Calculated properties

1. bare ruthenium(0001) versus amorphous SiO2, OH coverage 4.1 nm⁻², initial uptake of tricarbonyl(2,3-dimethylbutadiene)ruthenium after the inhibitor acetic acid (100 Pa; a full layer wherever it stays), precursor partial pressure 10 Pa: transition-state theory on r²SCAN+rVV10 (no better than guessing on published processes) (remark: this method missed its lab check on sticking probabilities; first steps on ideal surfaces, not a film's selectivity; one patch of a glass that a learned potential made; the slab has a lower form; this approach missed its lab check on selectivity; uptake on Ru(0001) is rough; uptake on SiO2 may be too high) log10 of the uptake rate on Ru(0001) over that on SiO2 (150 °C) -14.3, log10 of the uptake rate on Ru(0001) over that on SiO2 (250 °C) -12.1